Simulation summary

hydroxyl-covered monoclinic HfO<sub>2</sub>(-111) with OH densities of 2.3 nm⁻² (terminal) and 2.3 nm⁻² (bridging), surface Hf atom (bonded to 6 O, and to N of the adsorbate; 1.8 Å below the adsorbate-free surface's top heavy atom; one of 2 alike) beside the adsorbed product of the step O-H* + Zr(NMe2)4 → O-Zr(NMe2)3* + HNMe2, θ = 0.76 nm⁻²
functional: r2SCAN+rVV10
remark: the product may have lower forms
shortest Hf–O bond: 2.09 Å
length of the longest hafnium–oxygen bond: 2.28 Å
Hf–N bond length to the adsorbate: 2.35 Å

gas-phase dissociative electron attachment e⁻ + SiEt(OMe)2 → SiEt(OMe) + OCH3⁻
functional: B2GP-PLYP-D3(BJ)//ωB97X-D3(BJ)
remark: not checked against measurements
reaction threshold energy from thermochemistry at 0 K: 1.90 eV

magnesia (Fm-3m), Ba<sub>Mg</sub> defect
functional: DD-RSH-CAM
0–0 transition energy for electron capture starting from charge state +1: 6.79 eV
reorganisation energy λ for electron capture by a centre of charge +1: 1.23 eV
average phonon energy for electron capture in charge state +1: 73 meV
lower limit of the Huang-Rhys parameter for electron capture at q = +1: 16.8
classical energy barrier to non-radiative electron capture by the defect in charge state +1: 6.31 eV
E<sub>em</sub> (radiative e⁻ capture, initial charge +1): 5.56 eV

a-SiOCN containing 11 at.% H (Si<sub>40</sub>O<sub>40</sub>N<sub>18</sub>C<sub>10</sub>H<sub>14</sub> cell), one CH4 molecule
functional: transition-state theory on r2SCAN+rVV10
remark: not checked against measurements; the glass is a bond-switching model; may hold only below about 10^5 Pa; uncertain by an order of magnitude or more; a real film may be far more permeable
median log10 gas permeability over 5 cells (mol·m⁻¹·s⁻¹·Pa⁻¹, dilute limit, 25 °C): -38.1

In<sub>2</sub>O<sub>3</sub> with an amorphous structure, O atom (bonded to 4 In at 2.12 to 2.22 Å) (the lower in coupling of 2 such), defect-free quenched configuration #3
functional: r2SCAN with semicore states
remark: such values missed their lab check; a learned potential made the glass
¹⁷O quadrupolar coupling constant C_Q: -2.48 MHz

palladium silicide (P-62m)
functional: r2SCAN+rVV10 on rescaled r2SCAN geometries
formation energy per atom: -0.7 eV/atom
measured: formation enthalpy = -240.2 kJ/mol

InGaZnO<sub>4</sub> with an amorphous structure, O atom (bonded to 2 Ga and 1 Zn; 2.66 Å from the defect) at interstitial H (charge -1; as H on metal; nearest metals Zn at 1.6 Å, In at 2.0 Å, Zn at 2.5 Å, Zn at 2.5 Å and Ga at 3.0 Å)
functional: r2SCAN meta-GGA
remark: such values missed their lab check; a learned potential made the glass; usually not the lowest form at this charge
¹⁷O quadrupolar coupling constant C_Q: 4.20 MHz
asymmetry parameter of the nuclear quadrupole interaction: 0.84

(2×1)-reconstructed Si(100) carrying one H on every dimer atom, etch step H(g) → H (on the site's own Si), with the surface's Ge-Si parted (the first reaction of H• near the Si-Si dimer bond of (*Ge)2(*SiH)SiH; Ge in place of two of the site's Si neighbours), 1.18 nm² surface cell
functional: r2SCAN+rVV10
remark: this method missed its lab check on barriers; another bond may react more easily; no saddle was found; semilocal DFT tends to lower or remove radicals' barriers
ΔE‡ relative to the initial state: 0.00 eV